Calculated properties

the reaction Ru(Me-amd)2(CO)2* → Ru(Me-amd)(CO)2* + Me-amd* on Al-terminated RuAl(100) precovered with 14.9 Al per nm², 1.61 nm² cell, Me-amd: N,N'-dimethylacetamidinate by optB88-vdW//rev-vdW-DF2 (remark: the same calculation in rev-vdW-DF2 missed its lab check on clean surfaces' barriers; the surface itself rearranges; the layer is metastable; the clean surface was searched harder than the layer; DFT didn't follow the whole path; it binds differently on the clean surface; the clean surface's value is doubtful) => ΔETS relative to the clean surface (gas-phase reference for both) -0.47 eV
amorphous indium gallium zinc oxide with an atomic ratio of In:Ga:Zn = 5:1:6, Zn atom (bonded to 4 O at 1.92 to 2.15 Å), melt-quench model no. 7, without defects by LAK on r2SCAN geometries (remark: such values missed their lab check; a learned potential made the glass) => ⁶⁷Zn NQCC (C_Q) -23.5 MHz
hydroxylated m-HfO₂(-111) with 2.3 terminal and 2.3 bridging OH per nm², reaction O-SiH3* + H2O → O-SiH2(OH)* + H2 (co-reactant's ligand exchange; following O-H* + SiH3(NiPr2) → O-SiH3* + HNiPr2; the grafted Si is bonded to two O of the surface), simulation box cross-sectional area: 1.31 nm2 by r2SCAN+rVV10 (remark: not checked against measurements; a state may be no true minimum) => net energy change for adsorption plus surface reaction, starting from separated reactants and excluding product desorption -1.92 eV, gaseous product desorption energy 0.19 eV
amorphous InZnO_x (In/Zn = 1/2), Zn atom (with a share of the trapped electrons; neighbours O at 1.93, 1.99 and 2.15 Å; nearest metal Zn at 2.36 Å; 2.96 Å from the defect) at interstitial H (charge -1; as a hydroxyl; nearest metals Zn at 2.2 Å, Zn at 2.5 Å, Zn at 2.6 Å, In at 2.8 Å and In at 2.9 Å) by HSE06 ΔSCF on r2SCAN geometries (remark: not checked against measurements; a learned potential made the glass; it may ionize in a larger cell; metals trap two of the electrons, and in HSE06 such forms are almost never as stable as charge +1; without the cell's charged background, about 0.2 eV higher per unit of positive charge) => Zn 2p binding energy relative to the average for zinc in the defect-free film -0.98 eV
elementary step SiH₃SiHSiH₃(ad) → SiH₃SiH(ad) + SiH₃(ad) on TiSi(210) terminated by Si atoms (axis order b < c < a) by rev-vdW-DF2 (remark: not checked against measurements; an adsorbate has partly split) => reaction energy E_rxn, non-interacting separate adsorbates 0.22 eV
glassy Ga₂O₃, O atom (bonded to 3 Ga; 2.95 Å from the defect) at an O vacancy holding one H (charge +1; as H on metal; the missing O was bonded to 3 Ga; nearest metals Ga at 1.7 Å, Ga at 2.1 Å, Ga at 2.3 Å, Ga at 3.3 Å and Ga at 3.3 Å) by HSE06 on r2SCAN geometries (remark: such values missed their lab check; a learned potential made the glass) => ¹⁷O quadrupolar coupling constant C_Q 6.15 MHz
trisilylamine adsorbed on bare bixbyite In2O3(111), coverage 0.56 per nm², reacted: split into Si3NH7 (on In and O), H (on O) and H (on In), 2 Si-H bonds opened by RPBE-D3//r2SCAN+rVV10 (remark: not checked against measurements; electrons probably enter the slab's conduction band, so it's sensitive to the cell and method; other products may be lower) => reactive adsorption energy from the gas (negative if exothermic) -2.46 eV
β-ZrF4(100), reaction Zr* + 4 F* + 3 H2O(g) → Zr vacancy + ZrF(OH)3(g) + 3 HF(g) at a top Zr atom (originally bonded to 6 F), 1.54 nm² cell by ωB97M-V//r2SCAN+rVV10 (remark: r2SCAN+rVV10 missed its lab check on which materials etch) => net reaction energy per atom removed 5.08 eV
gas-phase dissociation SiBr(NMe2)2⁺ → SiBr(NMe2) + NMe2⁺ (rearranged) by ωB97M-V//ωB97X-D3(BJ) (remark: not checked against measurements) => D(0 K) 1.89 eV
nickel monoaluminide [Pm-3m], randomly distributed Ta_Al substitutional defects, starting from ferromagnetic order, with defects on 24% of aluminum positions, or 11.8 out of 100 sites in the crystal by r2SCAN on PBEsol geometries (remark: this functional tends to overestimate metals' moments) => N(EF) 0.51 states/(eV atom)
Al(N(CH3)2)3 adsorbed on Al/Cu-terminated η2-CuAl(001) (axes b < c < a) by RPBE//rev-vdW-DF2 (remark: the same calculation in rev-vdW-DF2 missed its lab check on binding energies) => adsorption free energy in the harmonic approximation at 200 °C and 10 Pa 0.17 eV, adsorption free energy in the harmonic approximation at 300 °C and 10 Pa 0.47 eV, adsorption free energy in the harmonic approximation at 400 °C and 10 Pa 0.77 eV
wurtzite AlN co-doped with Zn (8.33% of cation sites) and Ti (8.33% of cation sites), +1% biaxially strained (0001) film, disorder represented by a single Al₄₀Zn₄Ti₄N₄₈ SQS, concerted polarization flip through the flat-layered hexagonal structure by r2SCAN+rVV10 => average volume per cation in the transition-state structure 19.16 Å^3, c/a ratio at the transition state 1.390, calculated bandgap energy (at the transition state) 1.43 eV
La-doped HfO₂/SiO₂ bilayer on the Si(001) substrate, O atom (bonded to 2 Si at 1.64 to 1.65 Å with an angle of 144°; 2.0 Å from the defect's centre; 0.1 Å into the Si from the Si/SiO2 interface at the channel's upper face) at a Si dangling bond (backed by two Si and one O) with added F (charge 0; 0.1 Å into the amorphous SiO2 from the Si/SiO2 interface at the channel's upper face) in a stack by HSE06 ΔSCF (remark: atoms' shifts narrowly missed their lab check; one small model of the interface; includes this model's interface dipole) => O 1s binding energy shift with respect to the average peak position within the amorphous SiO₂ on top of the channel without the defect -0.97 eV
breaking of the Si-N bond by OH⁻(aq) in SiN_x modeled as the cluster Si(OH)₃-NH₂, 6 additional explicit water molecules, 1 M etchant, associative mechanism by ωB97M-V/C-PCM//B3LYP-D4 (remark: this method missed its lab check) => Gibbs free energy of the reactant complex relative to the separated reactants at 25 °C -14.3 kJ/mol, free energy of TS1 with respect to the isolated reactants at 25 °C (Si–O formation with 2 H transfers) 42.2 kJ/mol, Gibbs free energy of the intermediate (adduct) relative to the separated reactants at 25 °C -0.1 kJ/mol, ΔG of TS2 vs. separated reactants (Si–N cleavage, 25 °C) -0.6 kJ/mol, Gibbs energy ΔG of the post-reactive complex relative to the reactants at infinite separation (25 °C) -56.9 kJ/mol
polar orthorhombic (Pca21) Hf0.5Zr0.5O2 with La on 6.25% of the cation sites and W on 3.12% of the cation sites, stress-free, one quasi-random Zr15Hf14La2WO64 cell, lowest unconstrained path found for polarization reversal in 32 formula units by r2SCAN+rVV10 (remark: not checked against measurements) => polarization reversal barrier 23.5 meV per formula unit
amorphous InGaZnO4 with 6.9 OH per nm², surface O atom (bonded to 2 Ga; 1.0 Å below the adsorbate-free surface's top heavy atom) beside the adsorbed product of the step O-H* + O-Ta(NMe2)4* → (O)2Ta(NMe2)3* + HNMe2 (earlier: Ta(NMe2)5 binds at O-H and loses NMe2 as HNMe2), coverage 0.86 per nm² by HSE06 ΔSCF on r2SCAN+rVV10 geometries (remark: its lab check passed, but had no case like this; one small patch, and a learned potential made the glass; the surface is metastable, as it has a lower form; the product may have lower forms) => binding energy Eb of the oxygen 1s level with respect to the vacuum level of the surface without adsorbates (calibrated to one measured line) 534.99 eV, oxygen 1s core-electron binding energy shift (ΔCEBE) from the same level in the substrate 0.46 eV
hafnium orthosilicate [I4₁/amd], Mn substituting for Hf, charge +2, spin 5/2, about Cs symmetry, nucleus: Mn with 6 O at 1.85 to 2.07 Å, part of the defect and with the most spin by HSE06 (remark: transition-metal guests' couplings missed their lab check; the orbital term is left out, and may be large) => manganese-55 hyperfine tensor eigenvalue closest to zero -81.6 MHz, intermediate-magnitude principal value of the ⁵⁵Mn hyperfine tensor -86.7 MHz, largest-magnitude principal value of the ⁵⁵Mn hyperfine tensor -86.9 MHz, core contribution to the isotropic hyperfine coupling A_iso(⁵⁵Mn) -158 MHz
initially clean monoclinic WO₃(001) with 5.5 O per nm² each replaced by 2 Br, reaction O(surface) + 2 HBr(g) → 2 Br(surface) + H2O(g), periodic surface cell, 1.08 nm² in area by r2SCAN+rVV10 (remark: not checked against measurements; a rebuilt layer, which a real surface needn't reach) => average ΔE of reaction over the coverage range from zero to the present coverage -0.27 eV, mean ΔE_rxn from 3.7 nm⁻² up to this coverage 0.96 eV
amorphous indium gallium zinc oxide with an atomic ratio of In:Ga:Zn = 1:1:4, O atom (bonded to 1 Ga and 3 Zn; 3.27 Å from the defect) at an O vacancy holding one H (charge -1; as H on metal; the missing O was bonded to 1 Ga and 2 Zn; nearest metals Ga at 1.6 Å, Zn at 1.7 Å, Zn at 2.3 Å, Zn at 3.1 Å and Zn at 3.2 Å) by r2SCAN (remark: not checked against measurements; a learned potential made the glass; metals trap two of the electrons, and in HSE06 such forms are almost never as stable as charge +1; without the cell's charged background, about 0.2 eV higher per unit of positive charge; with the core hole its sign may differ) => initial-state O 1s binding energy relative to the average for oxygen in the defect-free film 0.29 eV, initial-state O 1s core-level binding energy shift relative to the same atom in the defect-free structure 0.21 eV
Ir [Fm-3m], free-standing 3.11 nm thick (111) film, 14 atomic layers, with 7.8 F atoms/nm² adsorbed in an ordered layer on the top face, 300 K, current along [1-21] by PBEsol on rescaled r2SCAN geometries (remark: not checked against measurements) => G_ball/W (ΔEF = -0.2 eV) 60.6 G₀/nm, G_ball/W (ΔEF = -0.1 eV) 60.7 G₀/nm, G_ball/W (ΔEF = +0.1 eV) 61.2 G₀/nm, G_ball/W (ΔEF = +0.2 eV) 61.1 G₀/nm
gaseous WCl5(py), name: pentachloro(pyridine)tungsten by G0W0@ωB97X-D3(BJ)//ωB97X-D3(BJ) (remark: not checked against measurements) => vertical ionization energy from occupied level 7 (counted from the HOMO, degenerate levels as one) 11.6 eV, vertical ionization energy from occupied level 8 (counted from the HOMO, degenerate levels as one) 12.4 eV, vertical ionization energy from occupied level 9 (counted from the HOMO, degenerate levels as one) 12.5 eV, vertical ionization energy from occupied level 10 (counted from the HOMO, degenerate levels as one) 12.7 eV, vertical ionization energy from occupied level 11 (counted from the HOMO, degenerate levels as one) 13.1 eV, vertical ionization energy from occupied level 12 (counted from the HOMO, degenerate levels as one) 13.2 eV
amorphous indium gallium zinc oxide with an atomic ratio of In:Ga:Zn = 1:2:1, Zn atom (bonded to 4 O; 3.16 Å from the defect) at interstitial H (charge -1; as H on metal; nearest metals Ga at 1.6 Å, Zn at 2.1 Å, In at 2.8 Å, Zn at 3.0 Å and Zn at 3.2 Å) by HSE06 on r2SCAN geometries (remark: such values missed their lab check; a learned potential made the glass; usually not the lowest form at this charge) => ⁶⁷Zn NQCC (C_Q) 30.6 MHz
amorphous In-Ga-Zn oxide (In:Ga:Zn = 2:1:1), 10 O atoms (those within 4 Å of the defect) at interstitial H (charge -1; as H on metal; nearest metals In at 1.8 Å, In at 2.7 Å, Zn at 2.8 Å, Zn at 2.9 Å and Zn at 3.5 Å) by r2SCAN (remark: not checked against measurements; a learned potential made the glass; usually not the lowest form at this charge; without the cell's charged background, about 0.2 eV higher per unit of positive charge) => average defect-induced change in the initial-state O 1s binding energy of the same atoms -0.03 eV
amorphous InZnO_x (In/Zn = 1/5), O atom (bonded to 1 In and 3 Zn at 1.91 to 2.18 Å), melt-quench model no. 4, without defects by r2SCAN with semicore states (remark: such values missed their lab check; a learned potential made the glass) => ¹⁷O quadrupolar coupling constant C_Q 2.06 MHz
rutile SnO2 [P42/mnm], interstitial Li, charge +1, no free-carrier scattering, 1e20 defects/cm³ by PBEsol (partly with r2SCAN force constants) + T-matrix and Boltzmann transport (remark: the same calculation in r2SCAN missed its lab check on dopants that give free carriers; the defect's scattering is probably a little low) => κL (⊥ c, 300 K) 28.0 W m⁻¹ K⁻¹, lattice contribution to the thermal conductivity in the c direction at 300 K 42.6 W m⁻¹ K⁻¹
unsupported (110) slab of rutile GeO₂ (space group P42/mnm) containing 4 cation layers, 2×1 supercell of 36 Å², on each face 1 O sites each replaced by 2 F by one-shot HSE06 on r2SCAN+rVV10 orbitals and geometries (remark: not checked against measurements; the k-mesh can miss a band edge) => ionisation potential averaged over the two faces 9.94 eV, EA (average of both surfaces) 6.20 eV, calculated bandgap energy (counting any surface states) 3.75 eV
aqueous cleavage of the Si-O bond of Si(OH)₃-OB(OH)₂ (a cluster model of borosilicate glass) by OH⁻ with N(CH₃)₄⁺, microsolvated by 3 additional H2O, c(preassociated etchant) = 1 mol/L, associative path by PBE0-D3(BJ)/SMD//B3LYP-D4 (remark: this method missed its lab check) => largest free energy barrier at 25 °C measured from the reactants or any preceding minimum 59.4 kJ/mol, decadic logarithm of the Eyring–Polanyi rate per bond in s⁻¹ at 25 °C with the pre-formed etchant complex at 1 mol dm⁻³ 2.4
bare tetragonal SrTiO3(001), SrO-ended, ordered monolayer of the thiol C12H26S (R-SH → RS* + H*, R = dodecyl, H* on a surface anion), surface density 4.95 molecules per nm², 3 in each cell by rev-vdW-DF2 (remark: this kind of calculation missed its lab check; such tilts were far too large; protons moved, so the layer isn't quite the equation's product) => avg. tail tilt vs. surface normal 31 degrees
Pt2Al3 [P-3m1], free-standing 0.21 nm thick (01-12) film, 3 atomic layers by RPBE on rescaled r2SCAN geometries => N(EF) 0.410 states/(eV atom)
polar o-phase (Pca21) ZrO₂ (101) film with 8 layers of metal ions and vacuum on both sides, biaxially strained by +1.5%, positive and negative faces capped with OH⁻ and H⁺ respectively, 1 of each per 38 Å² cell, polar axis [001] by PBEsol on r2SCAN+rVV10 geometries (remark: not checked against measurements; the bare film is only metastable) => H₂O uptake energy of the bare film, normalised to the number of charge pairs placed on its faces (negative if favourable) -2.686 eV
bare Ag(111), ordered monolayer of the amine C10H6F17N (R-NH2 → RNH2*, R = 1H,1H,2H,2H-perfluorodecyl), 2.78 molecules per nm², 1 per cell by rev-vdW-DF2 => tail gauche bond count 0 per cell, average number of bonds between adsorbate and surface, Nb 1 per molecule, bond length between the molecule's anchoring N atom and the substrate Ag 2.46 Å
diamond-cubic germanium [Fd-3m], O interstitial next to a substitutional N impurity, at the measured lattice, charge 0, C1 symmetry, local vibrational mode: the 3rd highest of 4 by HSE06 (remark: the cell may be too small) => harmonic frequency calculated in the 64-atom host supercell with one k-point 559 cm⁻¹